DFT results

Al on Ti sites of the (131) twin boundary in the C54 polymorph of TiSi<sub>2</sub>, 1.37 solutes/nm², a < b < c setting by RPBE (remark: not checked against measurements) => segregation energy at the most favorable site relative to the corresponding bulk TiSi<sub>2</sub> site, negative if segregating -0.59 eV